Formula, Space group, Functional, Volume per atom [A^3/atom]
LaFeO2, R-3m, r2SCAN+U, 19
Al3O3(BO3), "P-3, no. 147", r2SCAN+rVV10, 9
NaFeCoAs2, P4/nmm, DFT (r2SCAN), 21
Na4Sr2O(PO4)2, "I4/mmm, no. 139", DFT (r2SCAN), 14